{"compound": "near-interfacial V_O in model 2 of an amorphous SiO2/InGaZnO4 bilayer, both layers amorphous", "system": "at a depth of 5.2 Å in amorphous InGaZnO4 from interface 1, with 1 Ga, 1 In and 2 Zn nearest neighbors", "method": "DFT (r2SCAN)", "remark": "one site in one model; one charge is only metastable; the glass itself may hold the carrier; a nearby site is lower; a lower state of another sort isn't counted; not converged with the cell's size; a lower structure may be missing; the same calculation in HSE06 missed its lab check", "transition level above valence band of amorphous InGaZnO4 (+2/+1) [eV]": 2.20, "transition level above valence band of amorphous InGaZnO4 (+2/0) [eV]": 1.68}
{"compound": "Al0.75Sc0.25N (wurtzite), Ga content 8.33% of cation sites", "system": "(0001) layer biaxially strained by +3%, one quasi-random Al32Sc12Ga4N48 structure, one polar domain", "method": "DFT (r2SCAN)", "remark": "not checked against measurements", "piezoelectric constant e33 [C/m²]": 2.95, "piezoelectric constant e31 [C/m²]": -0.55, "piezoelectric constant e15 [C/m²]": -0.08, "piezoelectric constant e31,f of a clamped film [C/m²]": -2.42}
{"compound": "SiHF3(ads) → SiF3(ads) + H(ads) on the Mo(321) surface", "method": "optB88-vdW//rev-vdW-DF2", "remark": "not checked against measurements", "reaction energy (each species adsorbed separately) [eV]": -1.69}
{"compound": "clean tungsten (110) surface", "system": "reaction [C5H14NSi]* + Hf(OiPr)4 → OiPr* + [C5H14NSi]Hf(OiPr)3* (Hf(OiPr)4 = tetraisopropoxohafnium) at a full inhibitor layer of (dimethylamino)trimethylsilane (bound by SiMe3(NMe2) → SiC5H14N* + ½ H2; 2.0 per nm²), 1.48 nm² supercell, gas pressure 10 Pa", "method": "transition-state theory on r2SCAN+rVV10", "remark": "not checked against measurements; with estimated vibrations", "log10 of the prefactor of the reaction from the adsorbed state in s⁻¹ (250 °C)": 10.3, "log10 of the rate constant of the reaction from the adsorbed state in s⁻¹ (250 °C)": -11.4}
{"compound": "Pd5AgP", "space_group": "P4/mmm", "method": "DFT (r2SCAN)", "remark": "not checked against measurements", "squared Drude plasma energy (along a) [eV²]": 25.5, "squared Drude plasma energy (along c) [eV²]": 23.1}
{"compound": "non-crystalline SiO2 with 4.1 surface OH groups per square nanometer", "system": "RuO4 adsorbed on a full inhibitor layer of 2,2,6,6-tetramethyl-3,5-heptanedione (enol) (bound by Hthd + OH* → C11H19O2* + H2O; 1.4 per nm²), 1.45 nm² surface unit cell", "method": "HSE06-D3(BJ)//r2SCAN+rVV10", "remark": "not checked against measurements; one patch of a glass that a learned potential made; the reference layer relaxed to a lower form; the slab has a lower form", "molecular adsorption energy (negative if bound) [eV]": -0.48}
{"compound": "gas-phase reaction SiH3(SiMe3) → SiH2 + SiHMe3", "method": "PBE0-D3(BJ)//ωB97M-V", "remark": "the same calculation in ωB97M-V missed its lab check; the saddle lies below the separated products", "activation enthalpy at 298 K (one step) [kJ/mol]": 154.5}
{"compound": "gas-phase reaction SiCl3CH3 → CH3 + SiCl3", "method": "r2SCAN-D4//PBE0-D3(BJ)", "remark": "not checked against measurements", "reaction enthalpy at 298 K [kJ/mol]": 361.5}